{"compound": "InGa2Sb3", "space_group": "Cmc21", "method": "revM06", "computed energy gap [eV]": 1.63}
{"compound": "MgSn2Sb2", "space_group": "Cmc21", "method": "MACE-MPA-0 (machine-learned potential)", "remark": "without LO-TO splitting", "ω_max(Γ) [1/cm]": 181}